DFT results

* bare TiN(100), reaction C8H11O2Si* + H2 → C8H12O2Si + H* at a full inhibitor layer of trimethoxy(phenyl)silane (bound by SiPh(OMe)3 → SiC8H11O2* + CH3O*; 1.1 per nm²), 1.78 nm² cell: r2SCAN+rVV10 (remark: other bonds change too) length of the new H-N bond in the product 1.03 Å
* a-HfO₂ surface covered with fluorine at 6.7 atoms/nm², reaction F* + HfCl4 → Cl* + HfFCl3, 1.19 nm² cell, gas at 10 Pa: transition-state theory on ωB97M-V//r2SCAN+rVV10 (remark: r2SCAN+rVV10 missed its lab check on sticking probabilities; one patch of a glass that a learned potential made; the saddle may be that of another motion; the slab has a lower form) log10 of the reverse rate constant in s⁻¹ (250 °C) 5.8
* bare Cu(100), reaction C4H9S* → C4H9* + S* at a full inhibitor layer of butanethiol (bound by BuSH → C4H9S* + ½ H2; 5.9 per nm²), 1.01 nm² cell: transition-state theory on optB88-vdW//r2SCAN+rVV10 (remark: r2SCAN+rVV10 missed its lab check on layers' densities and losses; the loss may only thin the layer; the product can fall back, so it assumes a further step that takes 1 s; the products may lie far above their lowest places; with estimated vibrations) log10 of the net rate per site in s⁻¹, ignoring competing reactions (150 °C) -4.9, log10 of the net rate per site in s⁻¹, ignoring competing reactions (250 °C) -4.0, log10 of the net rate per site in s⁻¹, ignoring competing reactions (350 °C) -3.3, log10 of the net rate per site in s⁻¹, ignoring competing reactions (450 °C) -2.9
* pristine Mo(110), reaction [C7H5O2]* + MoO2Cl2 → Cl* + [C7H5O2]MoO2Cl* at a full inhibitor layer of benzoic acid (bound by PhCOOH → C7H5O2* + ½ H2; 2.0 per nm²), 1.54 nm² cell: rev-vdW-DF2//r2SCAN+rVV10 (remark: not checked against measurements) reaction energy (from the separated reactants to the adsorbed products) -0.91 eV
* a-MoO₃ surface (4.1 OH nm⁻²) representing the native oxide of molybdenum, reaction O-H* + Ru(tmm)(CO)3 → O-Ru(CO)3(tmm·H)* (Ru(tmm)(CO)3 = tricarbonyl(trimethylenemethane)ruthenium) at a full inhibitor layer of bis(dimethylamino)dimethylsilane (bound by SiMe2(NMe2)2 + H* → SiC4H12N* + C2H7N; 2.0 per nm²), 1.46 nm² cell, gas at 10 Pa: transition-state theory on HSE06-D3(BJ)//r2SCAN+rVV10 (remark: not checked against measurements; a structure isn't fully relaxed; from a constrained structure, not a true saddle; one patch of a glass that a learned potential made; with estimated vibrations) Arrhenius activation energy of the reaction from the adsorbed state (250 °C) 1.72 eV, log10 of the rate constant of the reaction from the adsorbed state in s⁻¹ (250 °C) -3.4, log10 of the reverse rate constant in s⁻¹ (250 °C) 3.0, log10 of the forward rate per site in s⁻¹, ignoring the reverse reaction (250 °C) -12.6
* bare C54-TiSi2(001), reaction C2H5O* → C2H5* + O* at a full inhibitor layer of ethanol (bound by EtOH → C2H5O* + H*; 5.1 per nm²), 1.57 nm² cell: transition-state theory on optB88-vdW//r2SCAN+rVV10 (remark: r2SCAN+rVV10 missed its lab check on layers' densities and losses; a lower path may exist; other bonds change too; the slab has a lower form; with estimated vibrations) log10 of the rate constant of the forward reaction in s⁻¹ (250 °C) -1.3
* pristine Ru(0001), HfCl4 adsorbed on a full inhibitor layer of methanesulfonic acid (bound by MeSO3H → CH3SO3* + ½ H2; 5.7 per nm²), less one molecule per cell,, 1.57 nm² cell, gas at 10 Pa: transition-state theory on r2SCAN+rVV10 (remark: not checked against measurements; a better pose may have been missed; the inhibitors move aside, over an unknown barrier; with estimated vibrations) log10 of the equilibrium fractional coverage by the intact molecule, ignoring reactions (250 °C) -0.5
* bare W(110), Hf(NO3)4 adsorbed on a full inhibitor layer of butanethiol (bound by BuSH → C4H9S* + ½ H2; 6.1 per nm²), less one molecule per cell,, 1.48 nm² cell: transition-state theory on optB88-vdW//r2SCAN+rVV10 (remark: not checked against measurements; the adsorbed precursor is ionized, so this holds only at about one per cell; the reference layer relaxed to a lower form; with estimated vibrations) Arrhenius activation energy of molecular desorption (250 °C) 1.23 eV, log10 of the rate constant of molecular desorption in s⁻¹ (150 °C) 3.0, log10 of the rate constant of molecular desorption in s⁻¹ (250 °C) 5.8, log10 of the rate constant of molecular desorption in s⁻¹ (350 °C) 7.7
* methyl-functionalized amorphous SiO₂ (model of SiOCH) with 2.8 Si-CH₃/nm² and 1.4 OH/nm², reaction O-H* + Cu(dmap)2 → O-Cu(dmap)* + Hdmap (Cu(dmap)2 = bis(1-dimethylamino-2-propoxo)copper), 1.45 nm² cell, gas at 10 Pa: transition-state theory on HSE06-D3(BJ)//r2SCAN+rVV10 (remark: r2SCAN+rVV10 missed its lab check on sticking probabilities; one patch of a glass that a learned potential made; the slab may have a lower form) Arrhenius activation energy of the reaction from the adsorbed state (250 °C) 0.50 eV, log10 of the rate constant of the reaction from the adsorbed state in s⁻¹ (250 °C) 7.9, log10 of the reverse rate constant in s⁻¹ (250 °C) 11.4, log10 of the reaction probability per collision (250 °C) 0.0
* amorphous Al2O3 with 7.2 OH per nm², reaction O-[C3H9Si]* + WF6 → O-WF5* + [C3H9Si]F at a full inhibitor layer of (dimethylamino)trimethylsilane (bound by SiMe3(NMe2) + H* → SiC3H9* + C2H7N; 2.7 per nm²), 1.11 nm² cell, gas at 10 Pa: transition-state theory on rev-vdW-DF2//r2SCAN+rVV10 (remark: not checked against measurements; one patch of a glass that a learned potential made; the slab has a lower form; with estimated vibrations) log10 of the net rate per site in s⁻¹, ignoring competing reactions (250 °C) -10.2, log10 of the net rate per site in s⁻¹, ignoring competing reactions (400 °C) -8.2, log10 of the net rate per site in s⁻¹, ignoring competing reactions (550 °C) -6.9